First-principles data

Calculations on an ordered monolayer of the carboxylic acid C19H38O2 (R-COOH → RCOO* + ½ H2, R = octadecyl) on adsorbate-free Pt(111) surface (surface density 3.75 molecules per nm², 1 in each cell) with rev-vdW-DF2 (remark: not checked against measurements) yield a monolayer formation energy per molecule from the uncoated substrate and the vapor (negative values favorable) of -1.66 eV, a reaction energy per unit area relative to the uncoated surface and gas-phase molecules (negative = favorable) of -6.2 eV/nm² and a bare-substrate work function of 5.99 eV.
With PBEsol, we obtain for the band of the bend of OH bonded to In (mixed with the torsion of OH bonded to Si; the lower in wavenumber of 2 such; one mode per cell) at the reacting site after the step In-O-H* + HfCl4 → In-O-HfCl3* + HCl (earlier: InMe3 binds at O-H and loses Me as CH4, then H2O replaces the grafted group's Me with OH, releasing CH4 (twice)) on hydroxylated (101) face of α-cristobalite SiO₂ with 4.9 OH nm⁻² present as single silanols (A_cell = 1.6 nm²) (remark: not checked against measurements; another conformer than in r2SCAN+rVV10; the product may have lower forms) an IR band intensity per simulation cell (electric field along the surface normal) of 1.3 km/mol.
With HSE06 ΔSCF, we obtain for an O atom (bonded to 1 H at 0.96 Å and 2 Hf at 2.11 to 2.19 Å; bonded to the added H; 2.3 Å into the amorphous HfO2 from the interface) at an O vacancy with added 2 H (charge +2; 1.4 Å into the amorphous HfO2 from the interface) in a stack of HfO₂/Si(001) (remark: atoms' shifts narrowly missed their lab check; one small model of the interface; the passivant doesn't stay bonded at the defect) an O 1s BE shift (reference: mean peak position inside the amorphous HfO₂, defect absent) of 2.04 eV.
Calculations on the elementary step H₂O* → OH* + H* on EtCp-covered Ir(211) (1.6 EtCp nm⁻²) (lateral cell area: 1.82 nm²) with rev-vdW-DF2 (remark: this method missed its lab check on clean surfaces' barriers; the clean surface's cell may differ in width) yield a TS energy shift, covered minus clean surface, gas-referenced of -0.02 eV.
Calculations on a cluster of 5 Ag atoms on a single layer of 1T-SnS₂ (most stable three-dimensional or standing geometry) with r²SCAN+rVV10 yield a shortest Ag-Ag bond length in the cluster of 2.71 Å, a shortest bond length to surface S of 2.49 Å, a Q_Bader of the cluster of 1.12 e, a cluster-projected net spin moment, Hirshfeld scheme of 0.0 μB and a cluster adhesion energy referenced to the unrelaxed gas-phase cluster in its supported shape (positive means bound) of 3.99 eV.
Calculations on an ordered monolayer of the thiol C4H10S (R-SH → RS* + H*, R = butyl, H* on a surface anion) on bare tetragonal SrTiO3(001), SrO-ended (surface density 3.3 molecules per nm², 1 in each cell) with BEEF-vdW on rev-vdW-DF2 geometries (remark: this kind of calculation missed its lab check; such changes were mostly too negative) yield a work function shift relative to the uncoated surface, from the vacuum potential step in the absence of band bending of 2.33 eV.
With CCSD(T)//ωB97X-D3(BJ), we obtain for the gas-phase oxidative-addition pathway from RhH(CO)₃ + CH₃OH to RhH₂(CH₃O)(CO)₃ (remark: the same calculation in ωB97M-V missed its lab check on activation energies; its basis overbinds saddles with such heavy atoms, so the barrier is probably too low) an enthalpy of activation at 298 K (singlet pathway, from separated reactants) of 142.4 kJ mol⁻¹.
Calculations on a surface O atom (bonded to H and 2 Al, and to Al of the adsorbate; 0.1 Å above the adsorbate-free surface's top heavy atom) beside the adsorbed product of the step O-H* + O-AlEt2* → (O)2AlEt* + C2H6 (earlier: AlEt3 monomer binds at O-H and loses Et as C2H6) on hydroxylated (0001) surface of α-Al₂O₃ with a bridging OH density of 15.3 nm⁻² (at a coverage of 0.73/nm²) with r²SCAN+rVV10 (remark: the product may have lower forms) yield a d_O-H of 0.97 Å, a length of the shortest oxygen–aluminum bond of 1.90 Å, a longest O–Al bond of 2.12 Å and a length of the O-Al bond to the adsorbed species of 1.88 Å.
Calculations on the elementary step SiH₃SiHSiH₃* + * → SiH₃SiH* + SiH₃* on Si-terminated Mo₅Si₃(110) with rev-vdW-DF2 (remark: this method missed its lab check) yield an activation energy from the adsorbed reactant of 0.35 eV.
Calculations on the aqueous reaction in which HF breaks the Ge-Ge bond of the Ge model cluster GeH₂(GeH₃)-GeH₃ (no extra explicit H2O, [etchant] = 1 M, direct route, no adduct) with ωB97M-V/SMD//B3LYP-D4 (remark: this method missed its lab check; ωB97M-V's barriers for Ge and SiGe are far above those from measured etch rates) yield a Gibbs free energy of activation ΔG‡ at 25 °C for the greatest climb from the reactants or any previously reached minimum of 193.7 kJ mol⁻¹, a log10 of the reaction rate per bond in 1/s from the Eyring equation at 25 °C with 1 M etchant of -21.1 and an Eyring log(k2/M⁻¹ s⁻¹) per bond at 25 °C and infinite dilution of -21.1.
With r2SCAN, we obtain for an O atom (bonded to 3 Ga; 3.03 Å from the defect) at an O vacancy holding one H (charge -1; as H on metal; the missing O was bonded to 3 Ga; nearest metals Ga at 1.5 Å, Ga at 1.5 Å, Ga at 1.8 Å, Ga at 3.3 Å and Ga at 3.5 Å) in amorphous Ga-Zn oxide (Ga:Zn = 5:1) (remark: such values missed their lab check; a learned potential made the glass; metals trap two of the electrons) a ¹⁷O quadrupole coupling C_Q (eQV_zz/h) of 3.80 MHz and an EFG tensor asymmetry of 0.20.
With r2SCAN, we obtain for an O atom (bonded to 1 In, 1 Ga and 1 Zn; 2.90 Å from the defect) at an O vacancy with one H 3.9 Å away (charge -1; as H on metal; the missing O was bonded to 2 Ga and 1 Zn; the metals nearest to the vacant site are Ga at 1.3 Å, Ga at 2.1 Å, In at 2.1 Å, Ga at 3.3 Å and Ga at 3.4 Å) in amorphous In-Ga-Zn-O (In:Ga:Zn = 1:2:1) (remark: such values missed their lab check; a learned potential made the glass; metals trap two of the electrons, and in HSE06 such forms are almost never as stable as charge +1) a ¹⁷O quadrupole coupling C_Q (eQV_zz/h) of 5.65 MHz and an EFG tensor asymmetry of 0.47.
Calculations on N(CH₃)₂-precovered Mo(110) (4.5 N(CH₃)₂ per nm²) with adsorbed CH₃CH(CH₃)OH (lateral cell area: 1.12 nm²) with optB88-vdW//rev-vdW-DF2 (remark: the same calculation in rev-vdW-DF2 missed its lab check on clean surfaces) yield an adsorption energy E_ads (negative = bound) of -0.46 eV.
Calculations on Mg-doped zincblende AlN (12.5% cation substitution) with charge-compensating vacancies on 4.17% of the N sites (zero pressure, one Al₄₂Mg₆N₄₆ SQS) with LDA (remark: not checked against measurements) yield a unit-cell parameter a of 4.397 Å.
Calculations on the gas-phase reaction CH3CH2NCH2 → C2H5 + CH2N with CCSD(T)//PBE0-D3(BJ) yield a ΔHr(T = 298 K) of 303.9 kJ mol⁻¹.
Calculations on layered hexagonal (held flat) ZnS with Cd on 25% of the cation sites (stress-free, one quasi-random Zn36Cd12S48 cell) with HSE06 on r²SCAN+rVV10 geometries (remark: this method missed its lab check) yield a calculated band gap Eg (counting any defect levels) of 2.5 eV.
Calculations on wurtzite Zn₀.₆₇Mg₀.₃₃O with lanthanum substituted on 8.33% of cation sites and a compensating cation-vacancy concentration of 4.17% of cation sites (σ = 0, Zn₂₆Mg₁₆La₄O₄₈ SQS (one configuration), homogeneous P reversal, wurtzite → h-BN-like → inverted wurtzite) with r2SCAN (remark: the same calculation in r2SCAN+rVV10 missed its lab check; includes an atom's hop to another site; real films switch at far lower fields) yield an intrinsic coercive field for forward switching, from the steepest slope of the energy path of 14.2 MV/cm and an intrinsic Ec from the steepest slope of the path (backward) of 16.9 MV/cm.
Calculations on vacancy-mediated migration of Hf in MoP (space group P6̄m2, #187) (substitutional on the Mo site, paired with a Mo vacancy, chemical potentials limited by the elemental phases or spontaneous vacancy formation, competing compounds neglected) with r2SCAN (remark: this method missed its lab check; a structure wasn't relaxed in its final electronic state; a saddle isn't fully relaxed; diffusion in real samples may be far faster) yield an activation energy of diffusion with equilibrium vacancies, Mo-rich of 6.28 eV and an activation energy of diffusion with equilibrium vacancies, P-rich of 4.87 eV.
Calculations on the post-reactive complex for Hf(CH₃)F₃ + Al(CH₃)₃ → Hf(CH₃)₂F₂ + Al(CH₃)₂F (ligand exchange, gas phase) (in the singlet electronic state) with PW6B95-D3(BJ)//ωB97X-D3(BJ) (remark: not checked against measurements) yield an enthalpy relative to the separated reactants at 298 K of -124.0 kJ mol⁻¹.
Calculations on the aqueous cleavage of the Hf-N bond of HfF3-NH2 (a cluster model of the oxidised surface of a nitride of Hf) by acid hydrolysis with H3O⁺ (3 further explicit waters, etchant at 1 mol/L, hydrolysis) with DLPNO-CCSD(T)/CBS//B3LYP-D4 plus ωB97M-V/SMD solvation (remark: this method missed its lab check; the metal has fewer neighbors than in many solids, so may react far more easily than its film; the metal may hold too few waters; ωB97M-V's barriers on metals are below measured ones) yield a Gibbs free energy of activation ΔG‡ at 25 °C for the greatest climb from the reactants or any previously reached minimum of 47.9 kJ mol⁻¹ and a log10 of the reaction rate per bond in 1/s from the Eyring equation at 25 °C with 1 M etchant of 4.4.
With r2SCAN, we obtain for boundary diffusion of Th along the commensurate (coincidence) Ir(111)/3C-SiC(111) interface, Si termination (commensurate 4:3 interface supercell, rotated 30°, SiC strained 1.9%/1.9%) (remark: this method missed its lab check; an idealized interface) an Em of the substitutional Th–Ir vacancy pair along [1̄01] of 3.29 eV and an Em of the substitutional Th–Ir vacancy pair along [12̄1] of 3.29 eV.
Calculations on the band of the symmetric Mo-O stretch of O bonded to Mo and Rh (one mode per cell) at the reacting site before the step MoO2Cl* → MoO2* + Cl* (earlier: MoO2Cl2 dissociates at its bond to Cl) on bare Rh(111) (1.0 nm² cell) with r²SCAN+rVV10 (remark: such values missed their lab check in r2SCAN+rVV10) yield a harm. freq. of 822 cm⁻¹.
Calculations on F-43m AlSb containing 5.4×10²⁰ cm⁻³ of Cd_Al defects (3.12% of Al sites) (non-SOC calculation, ordered array of charge-neutral dopants, undoped r2SCAN+rVV10 cell parameters) with LAK on r²SCAN geometries (remark: not checked against measurements) yield a number of free holes contributed by each dopant atom of 1.
Calculations on a Zn atom (bonded to 2 O of the surface) of the adsorbed product of the step O-H* + O-ZnEt* → (O)2Zn* + C2H6 (earlier: ZnEt2 binds at O-H and loses Et as C2H6) on hydroxylated monoclinic HfO₂(1̄11) surface (2.3 terminal OH/nm², 2.3 bridging OH/nm²) (at a coverage of 0.76/nm²) with HSE06 ΔSCF on r²SCAN+rVV10 geometries (remark: its lab check passed, but had no case like this; its calibration, in a metal, may not carry over; the product may have lower forms) yield an EB(Zn 2p3/2) (adsorbate-free surface E_vac = 0, calibrated to one experimental line) of 1028.10 eV.